| Formula | Space group | System | Functional | Work function Φ [eV] |
|---|---|---|---|---|
| (110)-oriented Co₂NiPd₂ surface | I4mm | 3.7 Å slab | r²SCAN | 4.77 |
| (112̄0)-oriented GaNTi₆ surface | R3̄ | 11.5 Å slab | LDA | 3.60 |
| CaScTaIr2 | I-4m2 | (100) surface, 8.7 Å film | r²SCAN | 3.46 |
| BaPt2InSn | P21/m | (010) surface, 9.3 Å film | HSE | 3.55 |